DFT results

We ran PET-OMat-S (machine-learned potential) on YNi2Ge2 (#139) and found that its lowest zone-centre optic mode frequency (negative when imaginary) is 76.78 cm^-1.
We ran PET-OMAD-S (machine-learned potential) on SnHgSTe (Pmm2) and found that its lowest zone-centre optic mode frequency (negative when imaginary) is 36.60 cm^-1.
When 3R-WS2 (R3m) (at 3 GPa) is calculated with PBE+D3(BJ), the lowest zone-centre optic mode frequency (negative when imaginary) is 302.6 cm^-1 and the average electronic part of the relative permittivity is 12.61. Experimentally, WS2 (3R, R3m) at ambient pressure has an electronic permittivity of 6.8 (along c, 77 K, derived from reflectance at 0.83 um, liquid-nitrogen temperature).
We ran EAM (force field) on CoPt (#44) and found that its lowest zone-centre optic mode frequency (negative when imaginary) is 85.66 cm^-1.
When K3Cl2Br (#164) (-2% isotropic strain within the (0001) plane) is calculated with CHGNet 0.3.0 (machine-learned potential), the lowest zone-centre optic mode frequency (negative when imaginary) is 54.24 cm^-1.
We ran PBEsol on ordered InGa0.5Al0.5Se3 (#146) and found that its lowest zone-centre optic mode frequency (negative when imaginary) is 51.95 cm^-1.
We ran r²SCAN on δ-Ni2Al3 and found that its lowest zone-centre optic mode frequency (negative when imaginary) is 208.3 cm^-1.
We ran PET-OMat-S (machine-learned potential) on CoNi3Si2 (P-3m1) and found that its lowest zone-centre optic mode frequency (negative when imaginary) is 138.0 cm^-1.